Within rVV10, monoclinic Sn₂ZrF₈ [C2/m, monoclinic] is found to have a reciprocal of the direction-averaged inverse hole effective mass of 1.045 m0. BeAg2SnS4 [I-4] was studied in PBEsol, where its reciprocal of the direction-averaged inverse hole effective mass equals 0.466 m0, its shear modulus (VRH average) equals 21.53 GPa, its isotropic Young's modulus in the Voigt–Reuss–Hill (VRH) scheme equals 58.64 GPa, its elastic stiffness constant C11 equals 92.48 GPa and its elastic stiffness constant C12 equals 63.75 GPa.